Computed values

compound, space group, method, real part of the relative permittivity at 633 nm, ε″(633 nm)
CuRhNiZr, Pmmm, r2SCAN meta-GGA, 15, 47